Mn$_2$Hf$_2$CSi$_2$ [I4/mmm, #139], spin-unpolarized / HISS / theoretical band gap 0.00 eV